First-principles data

SrGaAlTe4 (P4/nbm) / r2SCAN and r2SCAN+rVV10 / ε_inf: 7.27 / ε_ion: 3.83 / refractive index: 2.70 / birefringence magnitude: 0.339 / below-bandgap Fresnel reflectance: 0.210 / electronic part of the polarisability (αel): 37.0 Å³ per formula unit
Ca₆GaN₅ (P6₃/mcm, no. 193), for T = 300 K / DFT-r2SCAN / ω at 50% κph accumulation: 80 cm^-1 / ω at 90% κph accumulation: 218 cm^-1